Simulation summary

When a Zn atom (bonded to 4 O; 3.63 Å from the defect) at an O vacancy (charge +2; the missing O was bonded to 2 In and 1 Zn; nearest metals In at 2.3 Å, Zn at 2.3 Å, In at 2.7 Å, Zn at 2.8 Å and Zn at 2.9 Å) in amorphous In-Zn mixed oxide with a molar In-to-Zn ratio of 1:3 is calculated with HSE06 on r2SCAN geometries (remark: such values missed their lab check; a learned potential made the glass), the C_Q (e²qQ/h) of ⁶⁷Zn is -18.7 MHz.
When gaseous SiH2FI (name: fluoroiodosilane) is calculated with CCSD(T)//ωB97X-D3(BJ) (remark: not checked against measurements), the AEA is 0.39 eV and the E(neutral) − E(anion) at the anion's equilibrium geometry is 2.29 eV.
We ran PBEsol ΔSCF on HSE06 geometries on the mean line of the regular Al atoms inside the amorphous Al2O3 in a stack of amorphous HfO2 on amorphous Al2O3 (remark: one small model of the interface) and found that its Al 2p binding energy relative to the valence band maximum of amorphous HfO2, calibrated to one measured peak is 72.93 eV.
When gaseous NiF (name: nickel monofluoride) is calculated with binary-encounter-Bethe (BEB) theory on Hartree-Fock orbitals with an ωB97M-V threshold (remark: not checked against measurements; Hartree-Fock's electronic state may differ from DFT's), the electron-impact total ionization cross section (TICS) at 70 eV is 3.94 Å², the electron-impact total ionization cross section (TICS) at 100 eV is 4.09 Å², the electron-impact total ionization cross section (TICS) at 200 eV is 3.75 Å², the electron-impact total ionization cross section (TICS) at 500 eV is 2.59 Å² and the electron-impact total ionization cross section (TICS) at 1000 eV is 1.71 Å².
When one CO molecule in organosilicate glass (SiCOH) with CH3/Si = 2/3 (Si27C18O45H54 model) (lowest-energy interstitial site of one cell, centre 2.84 Å from the nearest pristine host atom, shortest contact with the host O···H 2.72 Å, static configuration) is calculated with r2SCAN+rVV10 (remark: the glass is a bond-switching model), the overall charge on the molecule by Bader partitioning is -0.01 e, the internuclear distance of the molecule's bond is 1.134 Å, the largest atomic displacement u_max (glass atoms only) is 0.22 Å and the strain energy of the glass network is 0.01 eV.
We ran r2SCAN-D4//ωB97X-D3(BJ) on dissociative electron attachment to gas-phase TiF3 yielding F⁻ and TiF2 (remark: not checked against measurements) and found that its minimum energy thermochemically required for the reaction at 0 K is 3.17 eV.
We ran HSE06 hybrid DFT on a nitrogen–arsenic defect pair (N_O–As_Si) in low quartz (SiO2) (charge +1, spin 1/2, about C1 symmetry, nucleus: O with 2 Si at 1.60 to 1.62 Å, 2.67 Å from the atom with the most spin) and found that its oxygen-17 hyperfine interaction tensor eigenvalue closest to zero is 5.22 MHz, its ¹⁷O principal hyperfine coupling constant (middle by magnitude) is 5.28 MHz, its ¹⁷O A-tensor eigenvalue of largest magnitude is -18.2 MHz and its core contribution to the ¹⁷O Fermi contact term is 6.31 MHz.
We ran CCSD(T)//ωB97X-D3(BJ) on the gas-phase dissociation nBuOH → nBu + OH (parent molecule: 1-butanol) (remark: not checked against measurements) and found that its bond dissociation energy D_0 is 3.97 eV.